tantalum zinc aluminum germanide (Ta2Zn3Al14Ge) [P4/nmm, no. 129] was studied in r²SCAN, where its formation energy per atom equals -0.07 eV atom⁻¹.

titanium tungsten oxide (TiWO4) [Cmmm, no. 65] was studied in r2SCAN+U, where its crystal density equals 7.41 g/cm3 and its energy relative to the most stable decomposition products equals 20 meV/atom.

ScZr2 intermetallic [Immm, no. 71] (spin-orbit: if heavy) was studied in isotropic Eliashberg theory in r2SCAN, where its superconducting T_c within the isotropic approximation to Eliashberg theory equals 8.6 K.

Within r²SCAN, LuGaAl intermetallic [P-6m2, no. 187] (NSP calculation) is found to have a cell volume per atom of 19.0 Å³ per atom.

A (100) slab of beryllium sulfide (BeS) [P4_2/mnm, no. 136] was studied in r2SCAN+rVV10, where its ionization potential equals 6.74 eV.

Ba2CdTaO6 [Fm-3m] was studied in G0W0 from r2SCAN, where its band narrowing at E_F from r2SCAN to G0W0 equals 0.00 %, its G0W0 occupied bandwidth (r2SCAN starting point) equals 5.23 eV and its Fermi-level renormalisation factor Z from single-shot GW on r²SCAN equals 0.53.

Within r²SCAN, a (10-4) slab of scandium titanium oxide (Sc4Ti3O12) [P-1, no. 2] is found to have an ionization potential of 6.65 eV.

Within r²SCAN, Re2OsIr [Pmm2] is found to have a crystal density of 21.92 g/cm3, an energy relative to the most stable decomposition products of -4 meV/atom, an energy of cohesion of 7.80 eV atom⁻¹ and a total DOS at the Fermi energy of 0.47 per eV per atom.

rhodium tungsten oxide (Rh2WO6) [Pbcn, no. 60] was studied in r2SCAN+U with the gap of HSE06, with independent particles, where its film extinction coefficient at 365 nm equals 1.71 and its real part of the film's complex refractive index at 365 nm equals 3.24.

Tl2BaSnSe4 [P-421c] was studied in r2SCAN+rVV10, where its cell volume per atom equals 30.3 Å³ per atom.

Within r²SCAN, GaGe2Si4As [Pmm2, no. 25] is found to have a crystal density of 3.90 g/cm3, an energy relative to the most stable decomposition products of 59 meV/atom and an energy of cohesion of 4.07 eV atom⁻¹.

Within r2SCAN+rVV10, a (1-11) slab of CsMoOBr3F2 [P-1, no. 2] (remark: perhaps lowered by a distortion) is found to have a γ_surf of 0.11 J/m2.

Cs2HgCd2Te3S [C2, no. 5] (NSP calculation) was studied in r²SCAN, where its cell volume per atom equals 37.6 Å³ per atom.

rubidium niobium selenide (RbNb3Se3) [P2_1/m, no. 11] was studied in r²SCAN (remark: the magnetic order is undecided), where its maximum on-site magnetic moment equals 0.07 μB, its J_s equals 0.02 T, its spin polarization ratio at the Fermi energy (absolute value) equals 45 % and its energy by which FM order is favored over the best competing order equals 2 meV per magnetic atom.

In4S3 [Pnnm] was studied in r²SCAN, where its formation energy per atom equals -0.55 eV atom⁻¹.

Within PBEsol, with the gap widened to HSE06's, BSb [F-43m] (carriers: both) is found to have an electronic dielectric constant with a scissor shift to the HSE06 band gap of 10.2 and a static dielectric constant with the band gap corrected to the HSE06 value of 10.8.

A (10-2) slab of Gd2Fe3Ni7 intermetallic [P2/m, no. 10] was studied in r²SCAN, where its γ_surf equals 2.04 J/m2.

Within r2SCAN+rVV10, KNaCu6S4 [R-3m] is found to have a net magnetization of 0.00 Bohr magnetons per atom.

Within Meep, on r2SCAN with the gap of HSE06, LaO(O2) [Cmcm, no. 63] is found to have a wire-grid PER at 365 nm of 1.4 dB and a transmission of the wire grid at 365 nm of 85 %.

PaMgCSb [P4/nmm] was studied in r²SCAN, where its formation energy per atom equals -0.53 eV atom⁻¹.

Within r²SCAN, manganese aluminum germanide (Mn3Al4Ge2) [Immm, no. 71] is found to have a formation energy per atom of -0.12 eV atom⁻¹.

A (110) slab of chromium tantalum oxide (CrTaO4) [P-42_1m, no. 113] was studied in r2SCAN+U, where its γ_surf equals 1.18 J/m2.

barium aluminum tantalum oxide (Ba4AlTaO8) [P2_1/c, no. 14] was studied in r²SCAN, where its crystal density equals 6.36 g/cm3, its energy relative to the most stable decomposition products equals -23 meV/atom and its energy of cohesion equals 6.23 eV atom⁻¹.

potassium sodium indium oxide (KNa9In2O8) [Pnma, no. 62] was studied in r²SCAN, where its net magnetization equals 0.00 Bohr magnetons per atom.